DFT results

chalcopyrite GaCuTe2, temperature: 600, bands: hse06, doping: 19 by Boltzmann transport at a constant relaxation time (r2SCAN's bands fitted to HSE06's, with spin-orbit coupling) → Seebeck coefficient with 10¹⁹ electrons per cm³ at 600 K from the bands alone -323 μV/K, conductivity mass with 10¹⁹ electrons per cm³ at 600 K 0.27 mₑ, complexity factor with 10¹⁹ electrons per cm³ at 600 K 3.5, peak power factor with electrons at 600 K for 10 fs 42.1 μW/(cm K²), peak power factor with electrons at 600 K for 10 fs along the best axis 47.5 μW/(cm K²), ratio of the best axis's peak power factor with electrons at 600 K to the worst axis's at that doping 1.5
tetragonal InAgS2, temperature: 600, bands: hse06, doping: 19 by Boltzmann transport at a constant relaxation time (r2SCAN's bands fitted to HSE06's, with spin-orbit coupling) → Seebeck coefficient with 10¹⁹ electrons per cm³ at 600 K from the bands alone -174 μV/K, conductivity mass with 10¹⁹ electrons per cm³ at 600 K 0.20 mₑ, complexity factor with 10¹⁹ electrons per cm³ at 600 K 0.8, peak power factor with electrons at 600 K for 10 fs 4.4 μW/(cm K²), peak power factor with electrons at 600 K for 10 fs along the best axis 4.6 μW/(cm K²), ratio of the best axis's peak power factor with electrons at 600 K to the worst axis's at that doping 1.0
Y2CSe (R-3m, no. 166), temperature: 600, bands: hse06, doping: 19 by Boltzmann transport at a constant relaxation time (r2SCAN's bands fitted to HSE06's, with spin-orbit coupling) → Seebeck coefficient with 10¹⁹ electrons per cm³ at 600 K from the bands alone -317 μV/K, conductivity mass with 10¹⁹ electrons per cm³ at 600 K 0.24 mₑ, complexity factor with 10¹⁹ electrons per cm³ at 600 K 4.5, peak power factor with electrons at 600 K for 10 fs 25.2 μW/(cm K²), peak power factor with electrons at 600 K for 10 fs along the best axis 27.5 μW/(cm K²), ratio of the best axis's peak power factor with electrons at 600 K to the worst axis's at that doping 1.3
InAsSe (Pnma, no. 62), temperature: 600, bands: hse06, doping: 19 by Boltzmann transport at a constant relaxation time (r2SCAN's bands fitted to HSE06's, with spin-orbit coupling) → Seebeck coefficient with 10¹⁹ electrons per cm³ at 600 K from the bands alone -266 μV/K, conductivity mass with 10¹⁹ electrons per cm³ at 600 K 0.21 mₑ, complexity factor with 10¹⁹ electrons per cm³ at 600 K 2.4, peak power factor with electrons at 600 K for 10 fs 13.2 μW/(cm K²), peak power factor with electrons at 600 K for 10 fs along the best axis 26.6 μW/(cm K²), ratio of the best axis's peak power factor with electrons at 600 K to the worst axis's at that doping 7.2
SnGa4Sb2Se (I-4, no. 82), temperature: 600, bands: hse06, doping: 19 by Boltzmann transport at a constant relaxation time (r2SCAN's bands fitted to HSE06's, with spin-orbit coupling) → Seebeck coefficient with 10¹⁹ electrons per cm³ at 600 K from the bands alone -228 μV/K, conductivity mass with 10¹⁹ electrons per cm³ at 600 K 0.16 mₑ, complexity factor with 10¹⁹ electrons per cm³ at 600 K 2.4, peak power factor with electrons at 600 K for 10 fs 12.4 μW/(cm K²), peak power factor with electrons at 600 K for 10 fs along the best axis 13.6 μW/(cm K²), ratio of the best axis's peak power factor with electrons at 600 K to the worst axis's at that doping 1.4
SiTeS (P2_1/c, no. 14), temperature: 600, bands: hse06, doping: 19 by Boltzmann transport at a constant relaxation time (r2SCAN's bands fitted to HSE06's, with spin-orbit coupling) → Seebeck coefficient with 10¹⁹ electrons per cm³ at 600 K from the bands alone -459 μV/K, conductivity mass with 10¹⁹ electrons per cm³ at 600 K 0.91 mₑ, complexity factor with 10¹⁹ electrons per cm³ at 600 K 2.7, peak power factor with electrons at 600 K for 10 fs 25.9 μW/(cm K²), peak power factor with electrons at 600 K for 10 fs along the best axis 39.1 μW/(cm K²), ratio of the best axis's peak power factor with electrons at 600 K to the worst axis's at that doping 17.7
SnAl2Te (I-42d, no. 122), temperature: 600, bands: hse06, doping: 19 by Boltzmann transport at a constant relaxation time (r2SCAN's bands fitted to HSE06's, with spin-orbit coupling) → Seebeck coefficient with 10¹⁹ electrons per cm³ at 600 K from the bands alone -420 μV/K, conductivity mass with 10¹⁹ electrons per cm³ at 600 K 0.44 mₑ, complexity factor with 10¹⁹ electrons per cm³ at 600 K 5.2, peak power factor with electrons at 600 K for 10 fs 66.7 μW/(cm K²), peak power factor with electrons at 600 K for 10 fs along the best axis 74.7 μW/(cm K²), ratio of the best axis's peak power factor with electrons at 600 K to the worst axis's at that doping 1.5
Cu2SrGeSe4 (Ama2, no. 40), temperature: 600, bands: hse06, doping: 19 by Boltzmann transport at a constant relaxation time (r2SCAN's bands fitted to HSE06's, with spin-orbit coupling) → Seebeck coefficient with 10¹⁹ electrons per cm³ at 600 K from the bands alone -386 μV/K, conductivity mass with 10¹⁹ electrons per cm³ at 600 K 0.62 mₑ, complexity factor with 10¹⁹ electrons per cm³ at 600 K 2.1, peak power factor with electrons at 600 K for 10 fs 19.4 μW/(cm K²), peak power factor with electrons at 600 K for 10 fs along the best axis 26.9 μW/(cm K²), ratio of the best axis's peak power factor with electrons at 600 K to the worst axis's at that doping 3.1
GaLaSe2 (Pm, no. 6), temperature: 600, bands: hse06, doping: 19 by Boltzmann transport at a constant relaxation time (r2SCAN's bands fitted to HSE06's, with spin-orbit coupling) → Seebeck coefficient with 10¹⁹ electrons per cm³ at 600 K from the bands alone -337 μV/K, conductivity mass with 10¹⁹ electrons per cm³ at 600 K 0.48 mₑ, complexity factor with 10¹⁹ electrons per cm³ at 600 K 1.7, peak power factor with electrons at 600 K for 10 fs 13.0 μW/(cm K²), peak power factor with electrons at 600 K for 10 fs along the best axis 20.3 μW/(cm K²), ratio of the best axis's peak power factor with electrons at 600 K to the worst axis's at that doping 7.5
Cu2HgSiS4 (Pmn21), temperature: 600, bands: hse06, doping: 19 by Boltzmann transport at a constant relaxation time (r2SCAN's bands fitted to HSE06's, with spin-orbit coupling) → Seebeck coefficient with 10¹⁹ electrons per cm³ at 600 K from the bands alone -216 μV/K, conductivity mass with 10¹⁹ electrons per cm³ at 600 K 0.28 mₑ, complexity factor with 10¹⁹ electrons per cm³ at 600 K 0.9, peak power factor with electrons at 600 K for 10 fs 5.5 μW/(cm K²), peak power factor with electrons at 600 K for 10 fs along the best axis 8.5 μW/(cm K²), ratio of the best axis's peak power factor with electrons at 600 K to the worst axis's at that doping 3.5